{"compound": "MnPd8", "space_group": "I4/mmm", "method": "PET-OMat-S (machine-learned potential)", "energy of formation [eV/atom]": -0.13}
{"compound": "MoRu", "space_group": "R-3m", "method": "rSCAN", "energy of formation [eV/atom]": 0.15}
{"compound": "Au3Ag2Zn", "space_group": "Cmmm", "method": "r2SCAN", "energy of formation [eV/atom]": -0.12}
{"compound": "ordered Mg0.5Zn0.5LaAl", "space_group": "Immm, no. 71", "method": "r2SCAN+SOC", "energy of formation [eV/atom]": -0.32}